Ti occupying one Hf lattice site in an orthorhombic-phase Hf₀.₅Zr₀.₅O₂ stack with TiN(111) top and bottom electrodes and excess O at an areal density of 5.6 nm⁻², interface 1, orthorhombic Hf₀.₅Zr₀.₅O₂ side, 3.0 Å from the electrode's outermost atomic plane, site with 7 bonds to O, sheet density 6.3×10¹³ cm⁻²
functional: r²SCAN
remark: one site in one model; the oxide holds a little charge at the Fermi level; only its sign was checked against measurements
shift in electron barrier height (positive if the EWF increases): 0.11 eV

Al on Ti's site in a stack of monoclinic HfO2(010) between TiN(001) electrodes, in the electrode's outer plane at interface 1, at a site bonded to 5 N + 1 O, 9.4×10¹³ per cm²
functional: LAK
remark: one site in one model; only its sign was checked against measurements
shift in electron barrier height (positive if the EWF increases): -0.01 eV

V_N in a TaN(001)-electrode stack of amorphous HfO₂, at interface 1 in the electrode's terminating plane, bound to 1 Hf + 5 Ta, defect density 8.0×10¹³ per cm²
functional: r²SCAN
remark: one site in one model; only its sign was checked against measurements
shift in electron barrier height (positive if the EWF increases): -0.13 eV

interstitial H in the stack Mo(110)/amorphous Al₂O₃/Mo(110), with 6.2 additional O/nm², electrode side of interface 1, 3.3 Å from the interface, 8.9×10¹³ /cm²
functional: PBEsol
remark: one site in one model; only its sign was checked against measurements
shift in electron barrier height (positive if the EWF increases): -0.03 eV